Crystal; System; Functional; Shortest bond length between an P atom of the adsorbate and an Cu atom of the surface [Å]
P(NMe2)3 adsorbed on bare Cu(111); coverage 1.14 per nm², intact; rev-vdW-DF2; 2.34